DFT results

AlAsIn2Sb2 (P3m1), at 4 GPa by PBE0 => calculated bandgap energy 0.95 eV